Calculated properties

According to r2SCAN, tetragonal Sn₂AgPtLa (P4/nmm) has an interband ε2 (3 eV) of 12 and an interband ε2 (5 eV) of 7.2.